Computed values

According to r2SCAN+rVV10, monoclinic Cu₃AsTe₄ (#8) has a crystal density of 6.56 g/cm³, an energy relative to competing phases of 47 meV/atom, an E_coh of 3.19 eV atom⁻¹ and a D(EF) of 0.23 per eV per atom.

According to r2SCAN, rhombohedral TaV₂C₂ (#166) has a crystal density of 9.29 g/cm³, an energy relative to competing phases of 86 meV/atom, an E_coh of 7.08 eV atom⁻¹ and a D(EF) of 0.43 per eV per atom.

At the r2SCAN+rVV10 level, BaCaSi (P-62m) shows a crystal density of 3.48 g/cm³, an E_coh of 3.58 eV atom⁻¹ and a D(EF) of 0.014 per eV per atom.

According to r2SCAN, orthorhombic Mo₃O₅ (#62) (no spin) has a crystal density of 6.14 g/cm³ and an E_coh of 5.76 eV atom⁻¹.